monoclinic HfO2, (W_Hf + V_Hf) complex, N↑ − N↓ equivalent to 1 μB at q = -1 and 0 μB at q = -2 by DD-r2SCAN (remark: one charge is never the lowest (negative U); the host also self-traps holes; from an extrapolated curve; such barriers missed their lab check, and real ones can be far lower) => classical activation energy for hole capture at charge -2, from the CC diagram 0.05 eV
beta-Si3N4, (P_Si + P_Si) complex, M_tot = 1 μ_B at q = +1, M_tot = 0 μ_B at q = 0, metastable state at q = 0 by HSE (remark: one charge is never the lowest (negative U); such barriers missed their lab check, and real ones can be far lower) => classical electron capture barrier at charge +1 from the configuration coordinate diagram 0.72 eV, Marcus barrier for electron capture in charge state +1 0.30 eV, classical activation energy for hole capture at charge 0, from the CC diagram 0.61 eV, Marcus barrier height for hole trapping at the defect with charge 0 0.41 eV
indium gallium zinc oxide InGaZnO4 (P2/m, monoclinic), (Si_Ga + V_In) complex, ordered cation sublattice, on the In site of 6 O neighbours (2.19 Å mean bond length), net spin 1 μB at +1, 2 μB at 0, in metastable states at +1 and 0 by HSE (remark: the same atoms are lower as another defect; may be a broken-symmetry spin state; one charge is never the lowest (negative U); depends on the cell's size; from an extrapolated curve; such barriers missed their lab check, and real ones can be far lower) => classical electron capture barrier at charge +1 from the configuration coordinate diagram 1.53 eV, Marcus barrier for electron capture in charge state +1 2.22 eV, classical activation energy for hole capture at charge 0, from the CC diagram 0.12 eV, Marcus barrier height for hole trapping at the defect with charge 0 0.13 eV
cubic Y2O3 (Ia-3, cubic), F_O, M_tot = 1 μ_B at q = 0, M_tot = 0 μ_B at q = -1, metastable state at q = -1 by DD-r2SCAN (remark: a lower electronic state was found; such barriers missed their lab check, and real ones can be far lower) => classical electron capture barrier at charge 0 from the configuration coordinate diagram 0.05 eV, Marcus barrier for electron capture in charge state 0 0.05 eV
aluminum nitride AlN, (C_N + V_Al) complex, N↑ − N↓ equivalent to 0 μB at q = +2 and 1 μB at q = +1 by HSE (remark: it has rearranged away from the named sites; the same atoms are lower as another defect; one charge is never the lowest (negative U); an unsure charge correction; such barriers missed their lab check, and real ones can be far lower) => classical electron capture barrier at charge +2 from the configuration coordinate diagram 1.74 eV, Marcus barrier for electron capture in charge state +2 0.59 eV, classical activation energy for hole capture at charge +1, from the CC diagram 1.19 eV, Marcus barrier height for hole trapping at the defect with charge +1 0.59 eV
hexagonal La2O3 (P-3m1, trigonal), O_i, M_tot = 0 μ_B at q = 0, M_tot = 1 μ_B at q = -1, metastable state at q = 0 by HISS (remark: a lower electronic state was found; one charge is never the lowest (negative U); one vibration describes it poorly; the host also self-traps holes; such barriers missed their lab check, and real ones can be far lower) => classical activation energy for hole capture at charge -1, from the CC diagram 0.19 eV
monoclinic Ga2O3, (C_O + V_O) complex, at O sites with 3 Ga neighbors (average 1.91 Å) and 4 Ga neighbors (average 2.01 Å), spin moment 0 μB in the 0 charge state and 1 μB in the -1 charge state by DD-r2SCAN (remark: one charge is never the lowest (negative U); one vibration describes it poorly; from an extrapolated curve; such barriers missed their lab check, and real ones can be far lower) => classical electron capture barrier at charge 0 from the configuration coordinate diagram 0.35 eV, Marcus barrier for electron capture in charge state 0 0.22 eV
cubic In2O3, Rh_In, In site type: 6 × O at mean 2.18 Å, spin polarization 2 μB at q = +2 and 1 μB at q = +1 by HISS (remark: the carrier changes its orbital on the way; from an extrapolated curve; such barriers missed their lab check, and real ones can be far lower) => classical electron capture barrier at charge +2 from the configuration coordinate diagram 0.89 eV
rutile SnO2, Cu_Sn, N↑ − N↓ equivalent to 3 μB at q = 0 and 2 μB at q = -1 by DD-r2SCAN (remark: the spin is unsure; the carrier changes its orbital on the way; from an extrapolated curve; such barriers missed their lab check, and real ones can be far lower) => classical activation energy for hole capture at charge -1, from the CC diagram 0.02 eV
diamond cubic Si (Fd-3m), O on Si's site, net spin 0 μB at charge 0 and 1 μB at charge -1 by r²SCAN (remark: it has rearranged away from the named sites; from an extrapolated curve; such barriers missed their lab check, and real ones can be far lower) => classical electron capture barrier at charge 0 from the configuration coordinate diagram 0.00 eV, classical activation energy for hole capture at charge -1, from the CC diagram 1.28 eV
zinc oxide ZnO, (In_Zn + V_Zn) complex, N↑ − N↓ equivalent to 1 μB at q = 0 and 0 μB at q = -1 by HISS (remark: from an extrapolated curve; such barriers missed their lab check, and real ones can be far lower) => classical activation energy for hole capture at charge -1, from the CC diagram 0.06 eV
gallium arsenide GaAs, (Si_As + V_As) complex, N↑ − N↓ equivalent to 0 μB at q = 0 and 1 μB at q = -1 by r²SCAN (remark: one charge is never the lowest (negative U); such barriers missed their lab check, and real ones can be far lower) => classical electron capture barrier at charge 0 from the configuration coordinate diagram 0.06 eV, Marcus barrier for electron capture in charge state 0 0.05 eV
hafnium zirconium oxide HfZrO4 (Pc, monoclinic), (F_O + H_i) complex, O position, neighbour shell 1 Hf + 2 Zr averaging 2.11 Å, spin moment 1 μB at q = +1, 0 μB at q = 0, metastable at q = +1 by HSE (remark: one charge is never the lowest (negative U); such barriers missed their lab check, and real ones can be far lower) => classical electron capture barrier at charge +1 from the configuration coordinate diagram 0.60 eV, Marcus barrier for electron capture in charge state +1 0.56 eV
4H-SiC, (B_C + V_Si) complex, Si on h and C on k, m = 1 μB at charge 0, m = 2 μB at charge -1, q = 0 in a metastable configuration by HISS (remark: the same atoms are lower as another defect; may be a broken-symmetry spin state; from an extrapolated curve; such barriers missed their lab check, and real ones can be far lower) => classical activation energy for hole capture at charge -1, from the CC diagram 1.41 eV
anatase TiO2, V_Ti, N↑ − N↓ equivalent to 1 μB at q = -3 and 0 μB at q = -4 by DD-r2SCAN (remark: one charge is never the lowest (negative U); the host also self-traps holes; from an extrapolated curve; such barriers missed their lab check, and real ones can be far lower) => classical activation energy for hole capture at charge -4, from the CC diagram 0.00 eV, Marcus barrier height for hole trapping at the defect with charge -4 0.00 eV
baddeleyite (ZrO2), O_i, N↑ − N↓ equivalent to 1 μB at q = -1 and 0 μB at q = -2 by HSE (remark: one charge is never the lowest (negative U); the host also self-traps holes; from an extrapolated curve; such barriers missed their lab check, and real ones can be far lower) => classical activation energy for hole capture at charge -2, from the CC diagram 0.07 eV
rutile GeO2 (P42/mnm), Cd on Ge's site, net spin 1 μB at charge -1 and 0 μB at charge -2 by HSE (remark: such barriers missed their lab check, and real ones can be far lower) => classical electron capture barrier at charge -1 from the configuration coordinate diagram 0.69 eV, Marcus barrier for electron capture in charge state -1 0.84 eV, classical activation energy for hole capture at charge -2, from the CC diagram 0.19 eV, Marcus barrier height for hole trapping at the defect with charge -2 0.15 eV
gallium nitride GaN, (F_i + H_i) complex, M_tot = 1 μ_B at q = +1, M_tot = 0 μ_B at q = 0, metastable state at q = 0 by HISS (remark: the same atoms are lower as another defect; the carrier changes its orbital on the way; such barriers missed their lab check, and real ones can be far lower) => classical electron capture barrier at charge +1 from the configuration coordinate diagram 0.86 eV
sinoite (Si2N2O), O_N, N↑ − N↓ equivalent to 0 μB at q = +1 and 1 μB at q = 0 by r²SCAN (remark: one charge is never the lowest (negative U); one vibration describes it poorly; from an extrapolated curve; such barriers missed their lab check, and real ones can be far lower) => classical electron capture barrier at charge +1 from the configuration coordinate diagram 0.41 eV, Marcus barrier for electron capture in charge state +1 0.15 eV, Marcus barrier height for hole trapping at the defect with charge 0 0.06 eV
C (Fd-3m), Y on C's site, net spin 1 μB at charge +2 and 0 μB at charge +1 by HSE (remark: may be a broken-symmetry spin state; the spin is unsure; the carrier changes its orbital on the way; from an extrapolated curve; such barriers missed their lab check, and real ones can be far lower) => classical activation energy for hole capture at charge +1, from the CC diagram 0.02 eV
α-Al2O3, Ni_Al, N↑ − N↓ equivalent to 1 μB at q = 0 and 2 μB at q = -1 by r²SCAN (remark: from an extrapolated curve; such barriers missed their lab check, and real ones can be far lower) => classical activation energy for hole capture at charge -1, from the CC diagram 0.17 eV
Cu2O (Pn-3m), Cl on O's site, net spin 1 μB at charge 0 and 0 μB at charge -1, in a metastable form at charge 0 by r²SCAN (remark: it has rearranged away from the named sites; one charge is never the lowest (negative U); such barriers missed their lab check, and real ones can be far lower) => classical electron capture barrier at charge 0 from the configuration coordinate diagram 0.60 eV, Marcus barrier for electron capture in charge state 0 0.40 eV, Marcus barrier height for hole trapping at the defect with charge -1 0.13 eV